Formula; Space group; Functional; Result
C13H18N2O3Sn; P-1, no. 2; r²SCAN+rVV10; distance to the next valence band 0.01 eV
La5 Pt4 Sc4; I4/m, no. 87; r²SCAN; resistivity times mean free path along worst axis 24.7 ×10⁻¹⁶ Ω m²
Co1 O6 Sr2 Te1; P21/c, no. 14; HSE; calculated band gap 3.25 eV
P5 Sr1; P21, no. 4; r²SCAN; calculated least direct gap 0.85 eV
Au1 Ni2 Sc3; P4/mmm, no. 123; r²SCAN; "interband ε2 (3 eV) 9.6; interband ε2 (5 eV) 10"
Ba5 Mg3; P4/mmm, no. 123; r²SCAN; bulk modulus 13 GPa
N1 Pd1 Ti1 Zr2; P4/mmm, no. 123; r²SCAN; "field gradient Vzz (Zr) -12.4 ×10²¹ V/m²; field gradient's asymmetry (Zr) 0.24; quadrupole coupling size (Zr) 52.6 MHz; highest NQR line (Zr) 15.6 MHz; field gradient Vzz (Ti) -10.6 ×10²¹ V/m²; field gradient's asymmetry (Ti) 0.00"
Ag3 Al4 Zn4; P-1, no. 2; r²SCAN; formation energy 0.03 eV per atom